Computed values

- cubic diamond (C), C_i-N_C complex, global-minimum configuration found for each charge state: hybrid DFT (HSE06) relaxation volume in charge state +1 with the Fermi level at the valence band maximum 9.6 Å3, trace of the relaxation volume tensor for q = +1, E_F at the CBM 10.5 Å3, (dE_f/dε_∥)_min over orientations, (001) biaxial strain, tension positive, q = +1, E_F = E_VBM -742 meV/%, maximum dE_f/dε over defect orientations for biaxial tensile strain in the (001) plane, q = +1, E_F at the VBM -154 meV/%, strain sensitivity of the defect formation energy under [110] uniaxial tensile stress, signed minimum over orientations (q = +1, Fermi level at VBM) -368 meV/%, max. dE_f/dε over orientations (uniaxial stress ∥ [110], tensile ε > 0, q = +1, E_F = E_VBM) -60 meV/%